First-principles data

complexation reaction [Bi(H2O)8]³⁺ + C2O4²⁻ = [Bi(C2O4)(H2O)6]⁺ + 2 H2O in water, ligand, in any protonation state: oxalate; r2SCAN-D4/SMD//B3LYP-D4 with no outer waters (remark: the same calculation in ωB97M-V/SMD missed its lab check; the method's mean absolute error on like measurements is 8.8 log units); log10 of the stability constant at 25 °C 19.9
complexation equilibrium [Fe(H2O)6]²⁺ + NO3⁻ ⇌ [Fe(NO3)(H2O)5]⁺ + H2O in water, ligand, in any protonation state: nitrate; LC-ωPBE-D3(BJ)/SMD//B3LYP-D4 with no outer waters (remark: the same calculation in ωB97M-V/SMD missed its lab check; the method's mean absolute error on like measurements is 8.8 log units); log10 of the stability constant at 25 °C 1.2
the aqueous equilibrium [Ni(H2O)6]²⁺ + C7H5N2⁻ ⇌ [Ni(C7H5N2)(H2O)5]⁺ + H2O, ligand, in any protonation state: benzimidazole; PBE0-D3(BJ)/SMD//B3LYP-D4 with no outer waters (remark: the same calculation in ωB97M-V/SMD missed its lab check; the method's mean absolute error on like measurements is 8.8 log units); log10 of the stability constant at 25 °C 10.2
the aqueous equilibrium [Ru(NH3)2(H2O)4]²⁺ + NH3 ⇌ [Ru(NH3)3(H2O)3]²⁺ + H2O; PBE0-D3(BJ)/SMD//B3LYP-D4 with no outer waters (remark: the same calculation in ωB97M-V/SMD missed its lab check; the method's mean absolute error on like measurements is 8.8 log units); log10 of the stability constant at 25 °C 9.9